Computed values

monoclinic Na$_{2}$PuZr$_{2}$Se$_{6}$ in C2/m, #12
functional: r²SCAN+rVV10
mean atoms-in-molecules (AIM) basin volume for Na: 9.4 Å3
mean atoms-in-molecules (AIM) basin volume for Pu: 21.1 Å3
mean atoms-in-molecules (AIM) basin volume for Zr: 14.0 Å3
mean atoms-in-molecules (AIM) basin volume for Se: 35.4 Å3

RaPbTeO6 in P312
functional: r2SCAN meta-GGA
mean atoms-in-molecules (AIM) basin volume for Ra: 30.7 Å3
mean atoms-in-molecules (AIM) basin volume for Pb: 14.4 Å3
mean atoms-in-molecules (AIM) basin volume for Te: 8.8 Å3
mean atoms-in-molecules (AIM) basin volume for O: 16.7 Å3

C14 TiZn$_{2}$ in P6$_{3}$/mmc, #194
functional: r2SCAN meta-GGA
mean atoms-in-molecules (AIM) basin volume for Ti: 12.8 Å3
mean atoms-in-molecules (AIM) basin volume for Zn: 15.8 Å3

La2Pt5B in I4mm
functional: r2SCAN meta-GGA
mean atoms-in-molecules (AIM) basin volume for La: 20.3 Å3
mean atoms-in-molecules (AIM) basin volume for Pt: 22.1 Å3
mean atoms-in-molecules (AIM) basin volume for B: 6.7 Å3

Ru2SiB2 in I4/mmm
functional: r2SCAN meta-GGA
mean atoms-in-molecules (AIM) basin volume for Ru: 14.1 Å3
mean atoms-in-molecules (AIM) basin volume for Si: 9.9 Å3
mean atoms-in-molecules (AIM) basin volume for B: 6.8 Å3

tetragonal SrAgSi$_{3}$ in I4mm, #107
functional: r2SCAN meta-GGA
mean atoms-in-molecules (AIM) basin volume for Sr: 18.2 Å3
mean atoms-in-molecules (AIM) basin volume for Ag: 21.8 Å3
mean atoms-in-molecules (AIM) basin volume for Si: 19.6 Å3

orthorhombic PdPt$_{6}$Zn$_{5}$ in Immm, #71
functional: r2SCAN meta-GGA
mean atoms-in-molecules (AIM) basin volume for Pd: 14.6 Å3
mean atoms-in-molecules (AIM) basin volume for Pt: 17.9 Å3
mean atoms-in-molecules (AIM) basin volume for Zn: 10.1 Å3

tetragonal CaPd$_{4}$Ge$_{2}$ in P4$_{2}$/mnm, #136
functional: r2SCAN meta-GGA
mean atoms-in-molecules (AIM) basin volume for Ca: 13.4 Å3
mean atoms-in-molecules (AIM) basin volume for Pd: 18.5 Å3
mean atoms-in-molecules (AIM) basin volume for Ge: 16.4 Å3